Simulation summary

amorphous oxide with a metal composition of In:Ga:Zn = 1:1:2, O atom (bonded to 3 In and 1 Zn; 3.67 Å from the defect) at interstitial H (charge +1; as a hydroxyl; nearest metals In at 2.7 Å, In at 2.8 Å, Zn at 2.9 Å, Zn at 2.9 Å and Ga at 3.1 Å)
functional: r2SCAN meta-GGA
remark: not checked against measurements; a learned potential made the glass; without the cell's charged background, about 0.2 eV higher per unit of positive charge; with the core hole its sign may differ
O 1s binding energy shift without final-state effects, relative to the O average in the defect-free film: -0.29 eV
O 1s binding energy shift in the initial-state approximation, relative to the same atom without the defect: -0.06 eV

a-InZnO (In:Zn = 1:5), O atom (bonded to 4 Zn; 3.79 Å from the defect) at interstitial H (charge -1; as a hydroxyl; nearest metals Zn at 2.4 Å, Zn at 2.5 Å, Zn at 2.7 Å, Zn at 2.8 Å and In at 2.8 Å)
functional: r2SCAN meta-GGA
remark: not checked against measurements; a learned potential made the glass; it may ionize in a larger cell; metals trap two of the electrons, and in HSE06 such forms are almost never as stable as charge +1; includes a lasting rearrangement of the glass; without the cell's charged background, about 0.2 eV higher per unit of positive charge; with the core hole its sign may differ
O 1s binding energy shift without final-state effects, relative to the O average in the defect-free film: 0.06 eV
O 1s binding energy shift in the initial-state approximation, relative to the same atom without the defect: 0.20 eV

amorphous oxide with a metal composition of In:Ga:Zn = 1:3:6, O atom (bonded to 2 Ga and 1 Zn; 2.77 Å from the defect) at an O vacancy holding one H (charge +1; as H on metal; the missing O was bonded to 2 Ga and 2 Zn; nearest metals Zn at 1.8 Å, Ga at 1.9 Å, Ga at 2.4 Å, Zn at 2.4 Å and Ga at 3.5 Å)
functional: r2SCAN meta-GGA
remark: not checked against measurements; a learned potential made the glass; without the cell's charged background, about 0.2 eV higher per unit of positive charge; with the core hole its sign may differ
O 1s binding energy shift without final-state effects, relative to the O average in the defect-free film: 0.39 eV
O 1s binding energy shift in the initial-state approximation, relative to the same atom without the defect: -0.05 eV

amorphous In-Ga-Zn oxide (In:Ga:Zn = 1:3:2), O atom (neighbours Ga at 1.90 Å (which has 4 O), Zn at 2.10 Å (4 O), In at 2.22 Å (5 O), In at 2.26 Å (6 O); 2.76 Å from the defect) at an O vacancy (charge +2; the missing O was bonded to 2 In, 1 Ga and 1 Zn; nearest metals Zn at 2.2 Å, In at 2.3 Å, In at 2.3 Å, Ga at 2.9 Å and Ga at 3.2 Å)
functional: r2SCAN meta-GGA
remark: not checked against measurements; a learned potential made the glass; without the cell's charged background, about 0.2 eV higher per unit of positive charge; with the core hole its sign may differ
O 1s binding energy shift without final-state effects, relative to the O average in the defect-free film: 0.38 eV
O 1s binding energy shift in the initial-state approximation, relative to the same atom without the defect: 0.61 eV

a-InGaO (In:Ga = 3:1), O atom (bonded to 4 In; 3.17 Å from the defect) at an O vacancy with one H 2.6 Å away (charge -1; as H on metal; the missing O was bonded to 3 In; the metals nearest to the vacant site are In at 1.6 Å, In at 2.2 Å, In at 2.5 Å, In at 2.8 Å and Ga at 3.0 Å)
functional: r2SCAN meta-GGA
remark: not checked against measurements; a learned potential made the glass; it may ionize in a larger cell; metals trap two of the electrons, and in HSE06 such forms are almost never as stable as charge +1; without the cell's charged background, about 0.2 eV higher per unit of positive charge; with the core hole its sign may differ
O 1s binding energy shift without final-state effects, relative to the O average in the defect-free film: 0.33 eV
O 1s binding energy shift in the initial-state approximation, relative to the same atom without the defect: 0.27 eV

amorphous oxide with a metal composition of In:Ga:Zn = 4:1:1, O atom (bonded to 1 In, 1 Ga and 2 Zn; 2.78 Å from the defect) at interstitial H (charge -1; as H on metal; nearest metals Zn at 1.6 Å, In at 1.9 Å, Ga at 2.8 Å, In at 2.9 Å and Ga at 3.0 Å)
functional: r2SCAN meta-GGA
remark: not checked against measurements; a learned potential made the glass; usually not the lowest form at this charge; includes a lasting rearrangement of the glass; without the cell's charged background, about 0.2 eV higher per unit of positive charge; with the core hole its sign may differ
O 1s binding energy shift without final-state effects, relative to the O average in the defect-free film: 0.44 eV
O 1s binding energy shift in the initial-state approximation, relative to the same atom without the defect: -0.24 eV

a-GaZnO (Ga:Zn = 5:1), O atom (bonded to 3 Ga; 1.90 Å from the defect) at an O vacancy (charge +2; the missing O was bonded to 3 Ga; nearest metals Ga at 1.5 Å, Ga at 2.0 Å, Ga at 2.8 Å, Ga at 3.0 Å and Ga at 3.4 Å)
functional: r2SCAN meta-GGA
remark: not checked against measurements; a learned potential made the glass; without the cell's charged background, about 0.2 eV higher per unit of positive charge; with the core hole its sign may differ
O 1s binding energy shift without final-state effects, relative to the O average in the defect-free film: -0.35 eV
O 1s binding energy shift in the initial-state approximation, relative to the same atom without the defect: -0.23 eV

amorphous In-Ga-Zn oxide (In:Ga:Zn = 10:1:1), O atom (bonded to 2 In and 1 Zn; 3.42 Å from the defect) at an O vacancy (charge 0; the missing O was bonded to 3 In and 1 Zn; nearest metals In at 2.1 Å, In at 2.1 Å, Zn at 2.6 Å, In at 2.9 Å and Zn at 3.7 Å)
functional: r2SCAN meta-GGA
remark: not checked against measurements; a learned potential made the glass; with the core hole its sign may differ
O 1s binding energy shift without final-state effects, relative to the O average in the defect-free film: 0.21 eV
O 1s binding energy shift in the initial-state approximation, relative to the same atom without the defect: 0.46 eV

a-InGaO (In:Ga = 1:2), O atom (bonded to 1 In and 3 Ga; 3.90 Å from the defect) at interstitial H (charge -1; as a hydroxyl; nearest metals Ga at 2.4 Å, Ga at 2.6 Å, In at 2.6 Å, Ga at 2.7 Å and In at 3.0 Å)
functional: r2SCAN meta-GGA
remark: not checked against measurements; a learned potential made the glass; metals trap two of the electrons, and in HSE06 such forms are almost never as stable as charge +1; without the cell's charged background, about 0.2 eV higher per unit of positive charge; with the core hole its sign may differ
O 1s binding energy shift without final-state effects, relative to the O average in the defect-free film: 1.17 eV
O 1s binding energy shift in the initial-state approximation, relative to the same atom without the defect: 0.12 eV

amorphous oxide with a metal composition of In:Ga:Zn = 1:4:1, O atom (bonded to 3 Ga; 2.78 Å from the defect) at interstitial H (charge +1; as a hydroxyl; nearest metals Ga at 2.3 Å, Ga at 2.4 Å, Ga at 2.7 Å, Ga at 3.0 Å and Ga at 3.0 Å)
functional: r2SCAN meta-GGA
remark: not checked against measurements; a learned potential made the glass; without the cell's charged background, about 0.2 eV higher per unit of positive charge; with the core hole its sign may differ
O 1s binding energy shift without final-state effects, relative to the O average in the defect-free film: -0.23 eV
O 1s binding energy shift in the initial-state approximation, relative to the same atom without the defect: -0.07 eV

a-GaZnO (Ga:Zn = 1:1), O atom (bonded to 1 Ga and 3 Zn; 3.34 Å from the defect) (the lower in shift of 2 such) at interstitial H (charge -1; as a hydroxyl; nearest metals Zn at 2.4 Å, Ga at 2.4 Å, Zn at 2.4 Å, Zn at 2.6 Å and Ga at 3.2 Å)
functional: r2SCAN meta-GGA
remark: not checked against measurements; a learned potential made the glass; metals trap two of the electrons; includes a lasting rearrangement of the glass; without the cell's charged background, about 0.2 eV higher per unit of positive charge; with the core hole its sign may differ
O 1s binding energy shift without final-state effects, relative to the O average in the defect-free film: -0.27 eV
O 1s binding energy shift in the initial-state approximation, relative to the same atom without the defect: -0.08 eV

amorphous oxide with a metal composition of In:Ga:Zn = 1:2:1, O atom (bonded to 3 Ga and 1 Zn; 3.04 Å from the defect) at interstitial H (charge +1; as a hydroxyl; nearest metals Ga at 2.4 Å, Ga at 2.4 Å, Zn at 2.6 Å, Zn at 2.7 Å and In at 2.8 Å)
functional: r2SCAN meta-GGA
remark: not checked against measurements; a learned potential made the glass; without the cell's charged background, about 0.2 eV higher per unit of positive charge; with the core hole its sign may differ
O 1s binding energy shift without final-state effects, relative to the O average in the defect-free film: 0.74 eV
O 1s binding energy shift in the initial-state approximation, relative to the same atom without the defect: 0.15 eV

a-GaZnO (Ga:Zn = 1:5), O atom (bonded to 4 Zn; 3.75 Å from the defect) at interstitial H (charge -1; as H on metal; nearest metals Zn at 1.8 Å, Zn at 1.8 Å, Zn at 2.6 Å, Zn at 2.8 Å and Zn at 2.8 Å)
functional: r2SCAN meta-GGA
remark: not checked against measurements; a learned potential made the glass; usually not the lowest form at this charge; without the cell's charged background, about 0.2 eV higher per unit of positive charge; with the core hole its sign may differ
O 1s binding energy shift without final-state effects, relative to the O average in the defect-free film: -0.33 eV
O 1s binding energy shift in the initial-state approximation, relative to the same atom without the defect: -0.06 eV

amorphous In-Ga oxide (In:Ga = 2:1), O atom (bonded to 4 In; 2.47 Å from the defect) at interstitial H (charge -1; as H on metal; nearest metals Ga at 1.7 Å, In at 1.9 Å, Ga at 3.0 Å, In at 3.2 Å and In at 3.4 Å)
functional: r2SCAN meta-GGA
remark: not checked against measurements; a learned potential made the glass; the structure isn't a minimum in HSE06; usually not the lowest form at this charge; without the cell's charged background, about 0.2 eV higher per unit of positive charge; with the core hole its sign may differ
O 1s binding energy shift without final-state effects, relative to the O average in the defect-free film: 0.02 eV
O 1s binding energy shift in the initial-state approximation, relative to the same atom without the defect: -0.34 eV

a-GaZnO (Ga:Zn = 2:1), O atom (bonded to 2 Ga and 1 Zn; 2.56 Å from the defect) at interstitial H (charge +1; as a hydroxyl; nearest metals Ga at 2.5 Å, Ga at 2.6 Å, Ga at 2.7 Å, Zn at 2.9 Å and Ga at 2.9 Å)
functional: r2SCAN meta-GGA
remark: not checked against measurements; a learned potential made the glass; includes a lasting rearrangement of the glass; without the cell's charged background, about 0.2 eV higher per unit of positive charge; with the core hole its sign may differ
O 1s binding energy shift without final-state effects, relative to the O average in the defect-free film: 0.33 eV
O 1s binding energy shift in the initial-state approximation, relative to the same atom without the defect: 0.12 eV

amorphous In-Ga-Zn oxide (In:Ga:Zn = 2:3:1), O atom (bonded to 1 In, 1 Ga and 1 Zn; 3.01 Å from the defect) at an O vacancy with one H 2.5 Å away (charge -1; as H on metal; the missing O was bonded to 2 In, 1 Ga and 1 Zn; the metals nearest to the vacant site are In at 1.6 Å, Ga at 1.7 Å, Zn at 2.3 Å, In at 2.6 Å and In at 3.5 Å)
functional: r2SCAN meta-GGA
remark: not checked against measurements; a learned potential made the glass; metals trap two of the electrons, and in HSE06 such forms are almost never as stable as charge +1; without the cell's charged background, about 0.2 eV higher per unit of positive charge; with the core hole its sign may differ
O 1s binding energy shift without final-state effects, relative to the O average in the defect-free film: -0.26 eV
O 1s binding energy shift in the initial-state approximation, relative to the same atom without the defect: -0.28 eV

amorphous oxide with a metal composition of In:Ga:Zn = 3:2:1, O atom (bonded to 2 In, 1 Ga and 1 Zn; 3.15 Å from the defect) at an O vacancy holding one H (charge -1; as H on metal; the missing O was bonded to 1 In, 2 Ga and 1 Zn; nearest metals Ga at 1.8 Å, In at 1.9 Å, Ga at 2.3 Å, Zn at 2.3 Å and Ga at 3.5 Å)
functional: r2SCAN meta-GGA
remark: not checked against measurements; a learned potential made the glass; metals trap two of the electrons, and in HSE06 such forms are almost never as stable as charge +1; without the cell's charged background, about 0.2 eV higher per unit of positive charge; with the core hole its sign may differ
O 1s binding energy shift without final-state effects, relative to the O average in the defect-free film: -0.14 eV
O 1s binding energy shift in the initial-state approximation, relative to the same atom without the defect: -0.07 eV

amorphous In-Ga-Zn oxide (In:Ga:Zn = 2:1:3), O atom (bonded to 1 In, 1 Ga and 1 Zn; to 2 In, 1 Ga and 1 Zn without the defect; 2.39 Å from the defect) at an O vacancy (charge +2; the missing O was bonded to 2 In and 1 Zn; nearest metals Zn at 2.3 Å, In at 2.3 Å, In at 2.8 Å, In at 3.1 Å and In at 3.2 Å)
functional: r2SCAN meta-GGA
remark: not checked against measurements; a learned potential made the glass; without the cell's charged background, about 0.2 eV higher per unit of positive charge; with the core hole its sign may differ
O 1s binding energy shift without final-state effects, relative to the O average in the defect-free film: 0.13 eV
O 1s binding energy shift in the initial-state approximation, relative to the same atom without the defect: 0.31 eV

a-InZnO (In:Zn = 5:1), O atom (bonded to 3 In and 1 Zn; to 4 In and 1 Zn without the defect; 3.60 Å from the defect) at an O vacancy (charge 0; the missing O was bonded to 2 In and 1 Zn; nearest metals In at 1.2 Å, In at 2.1 Å, Zn at 2.2 Å, Zn at 3.1 Å and In at 3.4 Å)
functional: r2SCAN meta-GGA
remark: not checked against measurements; a learned potential made the glass; with the core hole its sign may differ
O 1s binding energy shift without final-state effects, relative to the O average in the defect-free film: -0.05 eV
O 1s binding energy shift in the initial-state approximation, relative to the same atom without the defect: -0.23 eV

amorphous oxide with a metal composition of In:Ga:Zn = 5:1:3, O atom (bonded to 2 In and 2 Zn; 3.34 Å from the defect) at an O vacancy holding one H (charge -1; as H on metal; the missing O was bonded to 2 In and 2 Zn; nearest metals In at 1.7 Å, In at 2.0 Å, Zn at 2.3 Å, Zn at 2.9 Å and Ga at 3.6 Å)
functional: r2SCAN meta-GGA
remark: not checked against measurements; a learned potential made the glass; it may ionize in a larger cell; metals trap two of the electrons, and in HSE06 such forms are almost never as stable as charge +1; without the cell's charged background, about 0.2 eV higher per unit of positive charge; with the core hole its sign may differ
O 1s binding energy shift without final-state effects, relative to the O average in the defect-free film: 0.29 eV
O 1s binding energy shift in the initial-state approximation, relative to the same atom without the defect: -0.13 eV

amorphous oxide with a metal composition of In:Ga:Zn = 3:1:1, O atom (bonded to 1 In, 1 Ga and 2 Zn; 2.71 Å from the defect) at interstitial H (charge +1; as a hydroxyl; nearest metals Zn at 2.2 Å, In at 2.4 Å, In at 2.6 Å, Ga at 2.6 Å and In at 2.9 Å)
functional: r2SCAN meta-GGA
remark: not checked against measurements; a learned potential made the glass; without the cell's charged background, about 0.2 eV higher per unit of positive charge; with the core hole its sign may differ
O 1s binding energy shift without final-state effects, relative to the O average in the defect-free film: 0.36 eV
O 1s binding energy shift in the initial-state approximation, relative to the same atom without the defect: 0.23 eV

a-InZnO (In:Zn = 2:1), O atom (bonded to 3 In; 3.75 Å from the defect) at two interstitial H from a split H2 (charge 0; as one H on metal and a hydroxyl; the metals nearest to either H are Zn at 1.6 Å, Zn at 1.7 Å, In at 2.6 Å, Zn at 2.6 Å and In at 2.6 Å)
functional: r2SCAN meta-GGA
remark: not checked against measurements; a learned potential made the glass; with the core hole its sign may differ
O 1s binding energy shift without final-state effects, relative to the O average in the defect-free film: -0.07 eV
O 1s binding energy shift in the initial-state approximation, relative to the same atom without the defect: 0.20 eV

a-InZnO (In:Zn = 1:1), O atom (bonded to 2 In and 2 Zn; 2.82 Å from the defect) at interstitial H (charge -1; as H on metal; nearest metals Zn at 1.7 Å, Zn at 1.8 Å, Zn at 2.8 Å, Zn at 3.1 Å and In at 3.5 Å)
functional: r2SCAN meta-GGA
remark: not checked against measurements; a learned potential made the glass; usually not the lowest form at this charge; without the cell's charged background, about 0.2 eV higher per unit of positive charge; with the core hole its sign may differ
O 1s binding energy shift without final-state effects, relative to the O average in the defect-free film: 0.27 eV
O 1s binding energy shift in the initial-state approximation, relative to the same atom without the defect: -0.14 eV

a-GaZnO (Ga:Zn = 1:2), O atom (bonded to 2 Ga and 2 Zn; 3.57 Å from the defect) at an O vacancy with one H 2.6 Å away (charge -1; as H on metal; the missing O was bonded to 4 Zn; the metals nearest to the vacant site are Zn at 1.5 Å, Zn at 1.6 Å, Zn at 1.8 Å, Zn at 2.1 Å and Zn at 3.5 Å)
functional: r2SCAN meta-GGA
remark: not checked against measurements; a learned potential made the glass; metals trap two of the electrons, and in HSE06 such forms are almost never as stable as charge +1; without the cell's charged background, about 0.2 eV higher per unit of positive charge; with the core hole its sign may differ
O 1s binding energy shift without final-state effects, relative to the O average in the defect-free film: 0.06 eV
O 1s binding energy shift in the initial-state approximation, relative to the same atom without the defect: -0.14 eV

amorphous oxide with a metal composition of In:Ga:Zn = 2:1:2, O atom (bonded to 2 In and 1 Ga; 3.09 Å from the defect) at interstitial H (charge -1; as a hydroxyl; nearest metals Zn at 2.4 Å, In at 2.5 Å, Zn at 2.7 Å, In at 2.9 Å and In at 3.0 Å)
functional: r2SCAN meta-GGA
remark: not checked against measurements; a learned potential made the glass; it may ionize in a larger cell; metals trap two of the electrons, and in HSE06 such forms are almost never as stable as charge +1; without the cell's charged background, about 0.2 eV higher per unit of positive charge; with the core hole its sign may differ
O 1s binding energy shift without final-state effects, relative to the O average in the defect-free film: 0.29 eV
O 1s binding energy shift in the initial-state approximation, relative to the same atom without the defect: -0.23 eV

a-InGaO (In:Ga = 1:1), O atom (bonded to 2 In and 1 Ga; 3.95 Å from the defect) at interstitial H (charge +1; as a hydroxyl; nearest metals Ga at 2.4 Å, In at 2.6 Å, In at 2.6 Å, In at 2.7 Å and In at 2.9 Å)
functional: r2SCAN meta-GGA
remark: not checked against measurements; a learned potential made the glass; without the cell's charged background, about 0.2 eV higher per unit of positive charge; with the core hole its sign may differ
O 1s binding energy shift without final-state effects, relative to the O average in the defect-free film: -0.58 eV
O 1s binding energy shift in the initial-state approximation, relative to the same atom without the defect: 0.15 eV

a-InZnO (In:Zn = 1:2), O atom (bonded to 1 In and 3 Zn; 3.23 Å from the defect) at an O vacancy (charge 0; the missing O was bonded to 3 In and 2 Zn; nearest metals Zn at 1.6 Å, In at 1.9 Å, In at 2.4 Å, Zn at 2.4 Å and In at 2.7 Å)
functional: r2SCAN meta-GGA
remark: not checked against measurements; a learned potential made the glass; includes a lasting rearrangement of the glass; with the core hole its sign may differ
O 1s binding energy shift without final-state effects, relative to the O average in the defect-free film: 0.23 eV
O 1s binding energy shift in the initial-state approximation, relative to the same atom without the defect: 0.00 eV

a-InGaO (In:Ga = 1:5), O atom (bonded to 1 In and 2 Ga; 2.99 Å from the defect) at an O vacancy with one H 2.9 Å away (charge -1; as H on metal; the missing O was bonded to 4 Ga; the metals nearest to the vacant site are Ga at 1.4 Å, Ga at 1.5 Å, Ga at 2.4 Å, Ga at 3.5 Å and Ga at 3.8 Å)
functional: r2SCAN meta-GGA
remark: not checked against measurements; a learned potential made the glass; metals trap two of the electrons, and in HSE06 such forms are almost never as stable as charge +1; without the cell's charged background, about 0.2 eV higher per unit of positive charge; with the core hole its sign may differ
O 1s binding energy shift without final-state effects, relative to the O average in the defect-free film: -0.56 eV
O 1s binding energy shift in the initial-state approximation, relative to the same atom without the defect: -0.21 eV

a-In2O3, O atom (bonded to 3 In; 2.65 Å from the defect) at an O vacancy with one H 3.8 Å away (charge -1; as H on metal; the missing O was bonded to 3 In; the metals nearest to the vacant site are In at 1.8 Å, In at 1.9 Å, In at 2.2 Å, In at 3.5 Å and In at 3.5 Å)
functional: r2SCAN meta-GGA
remark: not checked against measurements; a learned potential made the glass; it may ionize in a larger cell; metals trap two of the electrons, and in HSE06 such forms are almost never as stable as charge +1; without the cell's charged background, about 0.2 eV higher per unit of positive charge; with the core hole its sign may differ
O 1s binding energy shift without final-state effects, relative to the O average in the defect-free film: -0.07 eV
O 1s binding energy shift in the initial-state approximation, relative to the same atom without the defect: 0.07 eV